| Formula | Case | Method | Remark | Ionization potential [eV] |
|---|---|---|---|---|
| Mg1 O1 | 2D form | PBE+SOC | - | 4.93 |
| BiSb3Se6 | sheet | optB88-vdW | - | 5.93 |
| Sb1 Sc1 Se1 Te2 | 2D form, uniaxially strained by -0.5% along a shortest lattice vector | HSE06 | doubtful | 6.22 |
| S1 Se1 W1 | 2D form | LDA | doubtful | 6.01 |
| Ca1 Cl2 | 2D form, ε_biax = +1.2% in plane | revPBE+D3(BJ) | - | 8.11 |
| Bi2 Ge1 S2 Te2 | 2D form | PBEsol | doubtful | 5.25 |
| Se1 Te1 W1 | 2D form, ε_biax = +1% in plane | PBE | doubtful | 5.39 |
| Hf2 Pt2 S5 Se3 | 2D form, ε_biax = +3% in plane | PBEsol | - | 5.92 |
| ZrSSe | sheet | WC | doubtful | 5.61 |
| Bi1 Sb1 Te3 | 2D form | LDA | - | 5.25 |
| SnGeO4 | sheet | HSE06+D3(BJ) | - | 9.69 |
| Bi1 Sb1 Se1 Te2 | 2D form | HSEsol | doubtful | 5.70 |
| MoW3Se8 | sheet, +1% biaxial strain in its plane | HSE06@PBE | - | 5.35 |
| S2 W1 | 2D form | PBEsol | - | 5.74 |
| Ge1 Te1 | 2D form, ε_biax = -3% in plane | PBEsol | - | 3.61 |
| Al2 S1 Se1 | 2D form, ε_biax = -1.5% in plane | PBE+D3 | doubtful | 6.10 |
| Ga1 In3 S4 | 2D form | PBEsol | doubtful | 6.42 |
| Mg1 O2 Sn1 | 2D form, ε_biax = -2% in plane | PBEsol | - | 5.24 |
| Hf1 S1 Se1 | 2D form, ε_biax = +1% in plane | HSE06@PBE | doubtful | 6.22 |
| S4 Sn1 Zr1 | 2D form, at the lattice parameters of TiSnS4 | optB88-vdW | - | 6.38 |
| P2 Se3 | 2D form, uniaxial strain of +1% in the sheet plane, transverse to the shortest primitive vector | HSEsol | doubtful: the k-points may have missed a band edge, or a crossing of bands | 5.97 |
| Sb2Te3 | sheet, -1.6% uniaxial strain along a shortest lattice vector | PBE | - | 4.97 |
| S1 Se1 Sn1 | 2D form | rSCAN | doubtful | 6.34 |
| Pt2 S2 Se1 Sn1 Te3 | 2D form | PBE0@PBE | doubtful | 6.07 |
| Mo2 S1 Se3 | 2D form | HSE06@PBE | doubtful | 5.38 |
| Mo1 S1 Se1 | 2D form, ε_biax = +0.5% in plane | HSE06@PBE | doubtful | 6.15 |
| In1 Se1 | 2D form | PBE | - | 5.95 |
| Hf2 S10 Zr3 | 2D form, ε_biax = +1.2% in plane | PBE | - | 6.52 |
| O1 S2 Sb2 | 2D form, uniaxial strain of +4.8% in the sheet plane, transverse to the shortest primitive vector | PBEsol+D3 | - | 5.35 |
| Cl1 I1 Ni1 | 2D form, ε_biax = +1% in plane | r2SCAN | doubtful | 6.33 |
| Pd1 Pt1 S2 Se2 | 2D form, uniaxially strained by +2.25% along a shortest lattice vector | PBEsol | - | 5.36 |
| Br1 Tl1 | 2D form, ε_biax = +1.6% in plane | PW91 | - | 5.58 |